According to rev-vdW-DF2, Pd in place of one Ni atom 3.4 Å below the ferromagnetic Ni(100) surface has a height of Pd above the clean surface's top atoms of -3.42 Å, a displacement of Pd from the lattice site of 0.03 Å, a distance from Pd to the nearest Ni of 2.51 Å, a Bader charge of Pd of -0.31 e, a change in the slab's magnetic moment of -0.2 μB and a largest displacement of a host atom of 0.09 Å.